We ran DFT (r2SCAN) on MoRe (#65) (remark: doubtful: it includes the strain energy of another functional's geometry) and found that its formation energy is 0.07 eV per atom.

When K₂CdF₂Br₂ (#123) is calculated with r2SCAN+D3(BJ), the formation energy is -2.28 eV per atom.

We ran optB86b-vdW on Th₃Au₄ (#148) (remark: doubtful: it includes the strain energy of another functional's geometry) and found that its formation energy is -0.70 eV per atom.

We ran DFT (r2SCAN) on GaPb₃ (#225) and found that its formation energy is 0.13 eV per atom.

When Co3Ag3Sn2 (R3m) is calculated with RPBE (remark: doubtful: it includes the strain energy of another functional's geometry), the formation energy is 0.42 eV per atom.

We ran DFT-PBEsol on Ti₃Ni₃GeSi₂ (#189) and found that its formation energy is -0.81 eV per atom.

When Mn2NiPdSb2 (R3m) is calculated with DFT-PBEsol, the formation energy is -0.18 eV per atom.

When Ba4SrSn5O15 (P4/mmm) is calculated with MACE-MPA-0 (machine-learned potential), the formation energy is -2.33 eV per atom.

When W₂MoO₉ (#164) is calculated with DFT-PBE (remark: doubtful: it includes the strain energy of another functional's geometry), the formation energy is -2.02 eV per atom.

We ran PBE+U on Sr3NdV4O12 (Cm) and found that its formation energy is -2.99 eV per atom.

When YHg (#221) is calculated with DFT-PBEsol, the formation energy is -0.61 eV per atom.

When Na₂LaBiSb (#129) is calculated with PET-OMat-S (machine-learned potential), the formation energy is -0.43 eV per atom.

We ran DFT-PBE on C15 HfV2 (Fd-3m) and found that its formation energy is 0.03 eV per atom.

We ran DFT-PBEsol on TaBGe₂ (#160) and found that its formation energy is 0.14 eV per atom.

When La₂ScAlS₆ (#123) is calculated with DFT-PBEsol, the formation energy is -1.63 eV per atom.

When Cs3CdBr5 (I4/mcm) is calculated with SevenNet-0 (machine-learned potential), the formation energy is -1.63 eV per atom.